Simulation summary

## MgVN2(10-10) slab (R-3m), 4.2 Å thick film
PBEsol+DMFT results
maximum PM-phase persistent d-shell moment: 1.289 μB
maximum equal-time d-shell moment: 2.038 μB

## CoPtNi2Al2 (P4mm)
HSE12s results
magnetization M: 0.36 Bohr magnetons per atom

## Ba3Ti2PbO9 (Amm2), neutral V_Ba (site 2 of 2), 30-atom simulation cell, with respect to the elemental phases
r2SCAN results
formation energy E_f: 10.17 eV

## Tl3PO4 (P6_3)
PBEsol results
V/N: 19.3 Å^3/atom

## Ge5Si9C2 (Pm), neutral Si_Ge (next to 2 Ge and 2 Si), 32-atom simulation cell, with respect to the elemental phases
rev-vdW-DF2 results
remark: doubtful: it includes the strain energy of another functional's geometry
formation energy E_f: -0.22 eV

## LaZnSi (I41md), neutral H interstitial, 30-atom cell
PBEsol results
DOS within ~0.4 eV of E_F: 0.574 states/eV per atom

## TaW3Mo4 (Immm)
PET-MAD-S 1.6 (machine-learned potential) results
bulk modulus: 200 GPa

## Y3PtAuAgIn3 (P3), neutral Pt_i, simulation box of 27 atoms
PBEsol results
DOS within ~0.4 eV of E_F: 0.420 states/eV per atom

## Rb2LiDyBr6 (P4/mmm)
r²SCANh results
calculated band-gap energy: 2.52 eV

## Cu2CdGeSTe3 (Cm)
r²SCAN+D3(BJ) results
remark: doubtful: the gap is so narrow that the bands may be inverted
CBM effective mass: 0.21 m_0

## elpasolite Rb2NaTiF6, O_F, sublattice concentration 1/24
HSE06 results
total magnetization of the cell: 3 μB
largest single-site spin moment (m_max): 0.774 μB

## Rh3Co7 (P-6m2)
r²SCAN-L results
DOS within ~0.4 eV of E_F: 1.011 states/eV per atom
spin polarization near the Fermi level: -38.19 %
largest single-site spin moment (m_max): 1.840 μB

## MoAs2 (Cmc21)
r2SCAN results
formation energy from the elements: -0.25 eV atom⁻¹

## Ba2CuO3 (Immm), Al_Cu, sublattice concentration 1/5
r2SCAN results
substitutional energy: -3.86 eV

## HgP2(100) slab (Pna2_1), 9.8 Å thick film
HISS results
remark: doubtful: it includes the strain energy of another functional's geometry
surface energy per unit area: 0.40 J m-2

## MgZnO2(100) slab (Pna2_1), 11.3 Å thick film
HSE06 results
conduction band minimum below the vacuum level: 2.96 eV

## D019 MoIr3, Sb_Mo, sublattice concentration 1/6
BEEF-vdW results
substitutional energy: 1.77 eV

## Al4NP2As (Pmm2)
r2SCAN results
unit-cell edge length a: 3.725 angstrom
cell length b: 3.731 angstrom
unit-cell edge length c: 10.28 angstrom

## wurtzite-derived BeSiN2, Co_Si, sublattice concentration 1/8
TM results
remark: doubtful: it includes the strain energy of another functional's geometry
substitutional energy: 6.47 eV

## W3Mo5 (Pmm2), Nb substituting for Mo (site 3 of 5), 1 in 20
r2SCAN results
DOS within ~0.4 eV of E_F: 0.504 states/eV per atom

## In4Al2P3Sb3 (Cm)
PET-OMat-S (machine-learned potential) results
V/N: 29.1 Å^3/atom

## La4GaSb (C2/c)
HSE06 results
calculated band-gap energy: 0.00 eV

## Sr3Cu2O5(010) slab (Immm), 5.9 Å thick film
HSE06 results
calculated band-gap energy: 1.14 eV

## Hf2Pd2Au(001) slab (Cmcm), 9.7 Å thick film
HSE03 results
DOS within ~0.2 eV of E_F: 0.526 states/eV per atom